{"formula": "MoSeTe", "case": "2D sheet, uniaxial strain εyy = +1.5%, y in-plane and ⊥ shortest lattice vector", "xc": "DFT-PBEsol", "remark": "doubtful", "ionization energy [eV]": 5.56}
{"formula": "Se₂Zr", "case": "2D sheet, uniaxially strained in-plane by +6%, normal to a shortest lattice vector, remaining dimensions unchanged", "xc": "DFT-PBEsol", "ionization energy [eV]": 5.62}